Computed values

Compound & Symmetry & Case & Theory & Result \\
\hline
ZnCdCu2F8 & Cmme & - & DFT (PBE) & largest spin moment on one atom 0.708 μB; energy relative to the I422 order -2.341 meV/atom \\
Mg3FeB8 & Cmmm & +0.5% biaxial strain in the (001) plane & DFT (PBE) & volume 9.0 Å³/atom \\